Computed values

compound & symmetry & case & functional & density of states within about 0.4 eV of the Fermi level [states/eV per atom] & spin polarisation near the Fermi level [%] & largest spin moment on one atom [μB] \\
\hline
manganese aluminum boride (Mn$_{3}$Al$_{2}$B$_{2}$) & #65 & FM ordering & TASK & 0.463 & -26.40 & 3.149 \\